Computed values

Q: What does PBE give for orthorhombic TiZrPb2O6 in Pmm2 (remark: doubtful)?
A: The electron effective mass m* is 1.01 m_0.